Calculated properties

Crystal  Space group  Case  Theory  Remark  V/N [Å3/atom]
Ni₃CoTi₄  No. 2  P-1 order with 38% unlike pairs  DFT-PBEsol  -  13.2
GaV₃Mn₂S₈  No. 166  -  DFT (r2SCAN)  not the ground state  19.0